First-principles data

BaSrCa2Bi2O (I4mm, #107) by vdW-DF3-opt2 → lowest optical phonon at the zone centre (negative if imaginary) 52.17 cm⁻¹
ZnVF6 (P312, #149) by r2SCAN (remark: doubtful: the run may have ended in a false, metastable or unconverged electronic or spin state) → lowest optical phonon at the zone centre (negative if imaginary) -1003 cm⁻¹